DFT results

| formula | space group | case | functional | remark | result | measured |
|---|---|---|---|---|---|---|
| Y2Au2MgSn | P3m1 | - | revPBE | - | density of states within about 0.2 eV of the Fermi level 0.782 states/eV per atom | - |
| rhombohedral CuAl$_{7}$ | R$\bar{3}$m, rhombohedral | - | revTPSS | - | density of states within about 0.2 eV of the Fermi level 0.372 states/eV per atom | - |
| rhombohedral Bi$_{2}$SbCl | R$\bar{3}$m, rhombohedral | - | PBE | - | density of states within about 0.2 eV of the Fermi level 0.636 states/eV per atom; mean Fermi velocity 6.881 10⁵ m/s | - |
| rhombohedral ReIrCu$_{2}$As$_{6}$ | R$\bar{3}$, rhombohedral | under 4 GPa | PBEsol | - | density of states within about 0.2 eV of the Fermi level 0.607 states/eV per atom | - |
| CoCuAl2 | P4/mmm | at 8 GPa | PBEsol | - | density of states within about 0.2 eV of the Fermi level 0.494 states/eV per atom; mean Fermi velocity 4.500 10⁵ m/s; spin polarisation near the Fermi level 4.15 %; largest spin moment on one atom 0.167 μB | - |
| LiIrGa2 | Fm-3m | - | rSCAN | - | density of states within about 0.2 eV of the Fermi level 0.356 states/eV per atom; mean Fermi velocity 8.732 10⁵ m/s | - |
| orthorhombic AuAg$_{2}$Sn | Ama2, orthorhombic | - | TPSS | - | density of states within about 0.2 eV of the Fermi level 0.267 states/eV per atom | - |
| monoclinic FePtPdNi | P2/m, monoclinic | uniaxially strained by +4.5% along [100], zero transverse strain | PBEsol | - | density of states within about 0.2 eV of the Fermi level 1.120 states/eV per atom; mean Fermi velocity 2.912 10⁵ m/s; spin polarisation near the Fermi level -63.92 %; largest spin moment on one atom 2.996 μB; energy relative to the unstrained cell 26.51 meV/atom; uniaxial stress, positive in tension 13.71 GPa | - |
| TiTa2W3 | P2/m | -1.2% biaxial strain in the (100) plane | optB88-vdW | - | density of states within about 0.2 eV of the Fermi level 0.980 states/eV per atom; energy relative to the unstrained cell 4.582 meV/atom; mean in-plane stress, positive in tension -3.744 GPa | - |
| beta-Mo$_{2}$N | - | +1.2% isotropic strain within the (001) plane | PBEsol | - | density of states within about 0.2 eV of the Fermi level 0.679 states/eV per atom; energy relative to the unstrained cell 5.522 meV/atom; mean in-plane stress, positive in tension 6.202 GPa | - |
| ZnSnPAs | R3m | - | PBE | - | density of states within about 0.2 eV of the Fermi level 0.120 states/eV per atom | - |
| tetragonal SrCaNb$_{2}$O$_{6}$ | P4/mmm, tetragonal | - | LDA (VWN) | doubtful | density of states within about 0.2 eV of the Fermi level 0.242 states/eV per atom | - |
| ZrHfCN | P4/mmm | - | PBEsol | - | density of states within about 0.2 eV of the Fermi level 0.233 states/eV per atom; mean Fermi velocity 8.537 10⁵ m/s; shear modulus (Hill average) 195.7 GPa; Young's modulus (Hill average) 470.8 GPa; elastic constant C11 518.4 GPa; elastic constant C12 168.8 GPa | - |
| orthorhombic PbSnTe$_{2}$ | Pmma, orthorhombic | - | PBE | doubtful | density of states within about 0.2 eV of the Fermi level 0.090 states/eV per atom | - |
| IrAsI | - | 2D form | PBEsol | - | density of states within about 0.2 eV of the Fermi level 0.847 states/eV per atom | - |
| B2 NiAl | - | - | TPSS | - | density of states within about 0.2 eV of the Fermi level 0.401 states/eV per atom; mean Fermi velocity 7.580 10⁵ m/s | - |
| hexagonal Cu$_{6}$Ir$_{3}$Pt | P$\bar{6}$m2, hexagonal | under 8 GPa | r2SCAN+SOC | - | density of states within about 0.2 eV of the Fermi level 0.808 states/eV per atom | - |
| tetragonal TiWRh$_{2}$ | P4/mmm, tetragonal | +0.8% isotropic strain within the (001) plane | PBEsol | - | density of states within about 0.2 eV of the Fermi level 0.882 states/eV per atom; mean Fermi velocity 3.777 10⁵ m/s; energy relative to the unstrained cell 2.174 meV/atom; mean in-plane stress, positive in tension 3.178 GPa | - |
| trigonal MoSi$_{3}$C$_{4}$ | P3m1, trigonal | - | LDA | - | density of states within about 0.2 eV of the Fermi level 0.173 states/eV per atom | - |
| HfZr2Nb2N5 | R3m | -1% uniaxial strain along [0001] | r2SCAN | - | density of states within about 0.2 eV of the Fermi level 0.341 states/eV per atom; energy relative to the unstrained cell 1.095 meV/atom; uniaxial stress, positive in tension -2.862 GPa | - |
| rammelsbergite (NiAs$_{2}$) | - | uniaxially strained by +3.6% along [010], zero transverse strain | PBEsol | - | density of states within about 0.2 eV of the Fermi level 0.426 states/eV per atom; energy relative to the unstrained cell 15.73 meV/atom; uniaxial stress, positive in tension 8.461 GPa | - |
| cubic CeVO$_{3}$ | Pm$\bar{3}$m, cubic | - | LDA | - | density of states within about 0.2 eV of the Fermi level 1.678 states/eV per atom; spin polarisation near the Fermi level 69.06 %; largest spin moment on one atom 0.905 μB | - |
| orthorhombic NiSi | Pnma, orthorhombic | -2.4% isotropic strain within the (001) plane | rSCAN | - | density of states within about 0.2 eV of the Fermi level 0.273 states/eV per atom | - |
| tetragonal Mn$_{2}$IrPd | P4/mmm, tetragonal | - | PBE | not the ground state | density of states within about 0.2 eV of the Fermi level 0.726 states/eV per atom; mean Fermi velocity 3.129 10⁵ m/s; spin polarisation near the Fermi level 45.59 %; largest spin moment on one atom 3.752 μB | - |
| HfPdNi2Ge2 | P4mm | +3.6% shear strain between [100] and [001] | PBEsol | - | density of states within about 0.2 eV of the Fermi level 0.974 states/eV per atom; energy relative to the unstrained cell 1.013 meV/atom; shear stress 0.713 GPa | - |
| trigonal CoNiTe$_{2}$ | P$\bar{3}$m1, trigonal | uniaxially strained by -2% along [0001] | PBE | - | density of states within about 0.2 eV of the Fermi level 0.765 states/eV per atom; mean Fermi velocity 3.437 10⁵ m/s; energy relative to the unstrained cell 2.778 meV/atom; uniaxial stress, positive in tension -2.569 GPa | - |
| tetragonal W$_{2}$NiCuAl$_{4}$ | P4/mmm, tetragonal | -0.8% isotropic strain within the (001) plane | PBEsol | - | density of states within about 0.2 eV of the Fermi level 0.921 states/eV per atom; energy relative to the unstrained cell 1.424 meV/atom; mean in-plane stress, positive in tension -1.750 GPa | - |
| cubic WFe$_{2}$Al | Fm$\bar{3}$m, cubic | - | PBEsol | not the ground state | density of states within about 0.2 eV of the Fermi level 0.798 states/eV per atom; mean Fermi velocity 1.900 10⁵ m/s; spin polarisation near the Fermi level 85.80 %; largest spin moment on one atom 0.512 μB | - |
| cubic AgS | F$\bar{4}$3m, cubic | using the AgSe cell parameters | r2SCAN | - | density of states within about 0.2 eV of the Fermi level 1.122 states/eV per atom; mean Fermi velocity 3.948 10⁵ m/s | - |
| trigonal W$_{2}$NbCN$_{2}$ | P3m1, trigonal | - | LDA | - | density of states within about 0.2 eV of the Fermi level 0.334 states/eV per atom | - |
| L12 FeNi$_{3}$ | - | - | WC | - | density of states within about 0.2 eV of the Fermi level 0.762 states/eV per atom; mean Fermi velocity 2.925 10⁵ m/s; spin polarisation near the Fermi level -58.13 %; largest spin moment on one atom 2.897 μB | ordered moment 2.99 μB (Cu3Au type, for Fe, ordered state) |
| cubic NiMo | Pm$\bar{3}$m, cubic | - | PW91 | - | density of states within about 0.2 eV of the Fermi level 1.605 states/eV per atom; mean Fermi velocity 3.263 10⁵ m/s | - |